Calculated properties

Formula	Symmetry	Theory	Net moment with spins free to turn [μB per formula unit]
D019 Mn3Ga	P6_3/mmc, no. 194	r2SCAN, by a search for non-collinear orders	0.00
hexagonal MnNiGe	P6_3/mmc, no. 194	r2SCAN, by a search for non-collinear orders	0.00
D022 VPt3	I4/mmm	r2SCAN, by a search for non-collinear orders	0.00
hexagonal La2Mn3Cu9As7	P-6, no. 174	r2SCAN, by a search for non-collinear orders	0.00
monoclinic AgCr3O8	C2/m, no. 12	r2SCAN+U, by a search for non-collinear orders	0.00
hexagonal Mn3Ir	P6_3/mmc, no. 194	r2SCAN, by a search for non-collinear orders	0.00
hexagonal ScMnGe	P-62m, no. 189	r2SCAN, by a search for non-collinear orders	0.00
rhombohedral Mo6Fe7	R-3m, no. 166	r2SCAN, by a search for non-collinear orders	0.00
wolframite-type MnMoO4	P2/c, no. 13	r2SCAN+U, by a search for non-collinear orders	0.00